Computed values

LDA predicts that tetragonal Ge2Si (I-4m2, tetragonal) ((110) biaxial strain, ε = +2%) has an energy relative to the unstrained cell of 7.551 meV/atom and a mean in-plane stress, positive in tension of 2.734 GPa.
LDA predicts that rhombohedral Al4Br7 (R-3m, rhombohedral) has a volume of 28.6 Å³/atom.
GGA-PBEsol predicts that tetragonal Al5InN6 (P4/mmm, tetragonal) has a bulk modulus of 235 GPa.
PBEsol+D3 gives tetragonal O2SnZn (P4mm, tetragonal) a lowest optical phonon at the zone centre (negative if imaginary) of 147.2 cm⁻¹.
GGA-PBE gives tetragonal AsMgNa (P4/nmm, tetragonal) ((001) biaxial strain, ε = -2.4%) (remark: without LO-TO splitting) a highest zone-center phonon of 316 cm-1.
HSEsol predicts that InGaTe2 (I222) (-4.5% biaxial strain in the (001) plane) has a calculated smallest direct gap of 0.331 eV.
GGA-PBEsol predicts that rhombohedral CSiTi2 (R-3m, rhombohedral) ((10-10) biaxial strain, ε = -0.75%) has a volume of 12.6 Å³/atom.
GGA-PBEsol predicts that tetragonal O6PbSrTi2 (P4/mmm, tetragonal) (at the lattice parameters of BaSrTi2O6) (remark: without LO-TO splitting) has a highest zone-center phonon of 747 cm-1.
SevenNet-l3i5+D3(BJ) (machine-learned potential) predicts that trigonal S3TeW2 (P3m1, trigonal) (uniaxial [1-100] strain of -1.2%) has a volume of 19.0 Å³/atom.
GGA-PBEsol gives monoclinic Ag2NiSn (Pm, monoclinic) a formation energy of 0.01 eV/atom.
GGA-PBE predicts that hexagonal AlCu4Si (P-6m2, hexagonal) has a density of 6.667 g/cm³, a mean distance to the nearest neighbour of 2.452 Å, a lattice constant a of 4.151 Å, a lattice constant c of 5.161 Å and a mean distance from the Cu site to its first shell of neighbours of 2.660 Å.
SevenNet-l3i5 (machine-learned potential) predicts that HfZr3S8 (P-43m) has a volume of 21.0 Å³/atom.
GGA-PBEsol gives Al2InGaO6 (R3) (-0.8% uniaxial strain along [11-20]) an electron effective mass of 0.31 m_e.
GFN1-xTB (tight binding) predicts that In3PAs2 (P3m1) has a bulk modulus of 58 GPa.
GGA-PBE gives orthorhombic Al4IrNiRh2 (Pmm2, orthorhombic) (remark: doubtful: it includes the strain energy of another functional's geometry) a formation energy of -0.89 eV/atom.
SevenNet-l3i5 (machine-learned potential) gives trigonal AsIn3NP (P3m1, trigonal) a lowest optical phonon at the zone centre (negative if imaginary) of 30.21 cm⁻¹.